DFT results

CoPTe (Pmn21), (100) surface, 7.2 Å film | DFT (r2SCAN) | workfunction: 4.8 eV
Mg3Ir2PdIn3, (10-10) film, about 13 Å thick (on the ordered crystal's own axes), with Hg for the outermost In | optB86b-vdW | workfunction: 4.3 eV
YMn2PN(1 0 0) (Cmcm, no. 63), d_slab = 7.1 Å | r²SCAN+rVV10 | workfunction: 3.8 eV
VIr5 (Cmmm), (010) surface, 11.4 Å film | vdW-DF2 | workfunction: 4.6 eV
CrAs2(1 1 0) (C2/m, no. 12), d_slab = 8.8 Å | DFT (r2SCAN) (remark: doubtful) | workfunction: 4.8 eV
4H-Ag (P63/mmc), (11-20) surface, 8.6 Å film | HSE03 (remark: doubtful) | workfunction: 4.1 eV; vs experiment: Ag (Fm-3m): work function = 4.26 eV (pure bulk)
Hf4AlP (P4/mcc), (101) surface, 4.1 Å film | DFT (PBEsol) | workfunction: 3.9 eV
Ir6Zn5Ge(0 1 0) (Cmmm, no. 65), d_slab = 12.7 Å | hybrid DFT (HSE06) | workfunction: 4.9 eV
Rh5CuAl6(0 0 1) (Immm, no. 71), d_slab = 19.1 Å | vdW-DF3-opt1 | workfunction: 4.9 eV
Ba2TaAs3, (100) film, about 13 Å thick (on the ordered crystal's own axes), with Sb for the outermost As | DFT (r2SCAN) | workfunction: 2.6 eV
Ni5Zn2As(1 0 0) (I4/mmm, no. 139), d_slab = 3.6 Å | DFT (PBEsol) | workfunction: 4.8 eV
NiCu3Al3(11-20) (R3m, no. 160), d_slab = 4.0 Å | DFT (LDA) | workfunction: 4.6 eV
MgLaIr2Ge2(10-10) (P-3m1, no. 164), d_slab = 3.7 Å | hybrid DFT (HSE06) (remark: doubtful) | workfunction: 4.7 eV
Ta2Mo(1 1 0) (I4/mmm, no. 139), d_slab = 9.1 Å | DFT (LDA) | workfunction: 4.5 eV
SrScAs(1 0 0) (P4/nmm, no. 129), d_slab = 10.6 Å | hybrid DFT (HSE06) | workfunction: 3.1 eV
NbS2, bismuth substitutional on niobium (BiNb) in a sheet, 1 out of 12 | DFT (LDA) | workfunction: 5.6 eV
HfZrMo, (100) film, about 8 Å thick, with Sc for the outermost Zr | DFT (LDA) | workfunction: 2.8 eV
NbAuAl(1 0 0) (I4mm, no. 107), d_slab = 8.9 Å | WC | workfunction: 4.0 eV
TaMoSe4, neutral molybdenum-on-tantalum antisite (MoTa) in a sheet, 36-atom supercell | hybrid DFT (HSE06) | workfunction: 5.7 eV
TaNb5Ru6 (Immm), (010) surface, 10.3 Å film | r²SCAN+SOC | workfunction: 4.0 eV
Ca2LaRh (Cmcm), (110) surface, 3.7 Å film | r²SCAN+SOC | workfunction: 2.5 eV
Co(1 1 0) (Fm-3m, no. 225), d_slab = 11.0 Å | DFT (LDA) | workfunction: 4.8 eV; vs experiment: Co (fcc, Fm-3m): work function = 5 eV
Y6Sb5Se(0 1 0) (C2/m, no. 12), d_slab = 19.2 Å | r²SCAN+SOC | workfunction: 3.9 eV
Au4Ag3Al(1 1 0) (P4/mmm, no. 123), d_slab = 6.3 Å | hybrid DFT (HSE06) | workfunction: 4.6 eV